V6RuCo (Pm-3) by r2SCAN meta-GGA -> volume per atom 12.9 Å³/atom
CoAuSn (I4/mmm, no. 139) by r2SCAN meta-GGA -> volume per atom 17.0 Å³/atom
Co$_{4}$Ni$_{2}$AlIn$_{5}$ (I4/mmm, no. 139) by GGA-PBEsol -> volume per atom 14.1 Å³/atom
Ta$_{2}$W$_{3}$C$_{2}$N$_{3}$ (P3m1, no. 156) by HSE06 hybrid DFT -> volume per atom 10.4 Å³/atom